Calculated properties

According to rVV10, CaGe2P2 (space group R-3m, no. 166) has a softest optical mode frequency at q = 0 (negative if unstable) of 73.36 cm-1.
At the optB88-vdW level, a Vac_Nb× center (site 2 of 2) in Nb2MoVS8 (space group Pmm2, no. 25) (24-site supercell) shows a density of states within about 0.4 eV of the Fermi energy of 0.580 states/eV per atom, a spin polarization ratio near the Fermi energy of 5.53 %, a net spin magnetisation per cell of 0.921 Bohr magnetons and a largest local spin magnetic moment μ_spin of 0.437 Bohr magnetons.
According to HSE12s, Ca3Mg2In3(0 1 0) surface (space group Immm, no. 71) (9.8 Å thick layer) has a calculated band-gap energy of 0.00 eV.
At the PBEsol level, a V_Mg× center in ordered Mg0.25Cd0.5Zn0.25O (space group P1, no. 1) (32-site supercell) (remark: doubtful: it relaxed to a cell whose proportions differ from the given one's by over 8%) shows a calculated maximum gap around the Fermi energy of 0.523 eV and a calculated HOMO-LUMO gap of 0.000 eV.
At the HSE06 level, RbMgIrCl6 (space group P312, no. 149) shows an E_f of -1.47 eV/atom.
According to WC, a Ti_Hf center (site 1 of 3) in Hf5RuZn4 (space group P4/mmm, no. 123) (substituted fraction x = 1/20) (remark: doubtful: it includes the strain energy of another functional's geometry) has a substitutional energy of 0.04 eV.
According to vdW-DF2, a (11-20) film of Mg2Pd3Sb (about 9 Å thick (on the ordered crystal's own axes), with Ca for the outermost Mg) has a density of states within about 0.2 eV of the Fermi energy of 0.429 states/eV per atom.
According to MACE-MPA-0 (machine-learned potential), LaPtGa3(1 0 0) surface (space group I4mm, no. 107) (8.7 Å thick layer) has an E_surf of 1.03 J m-2.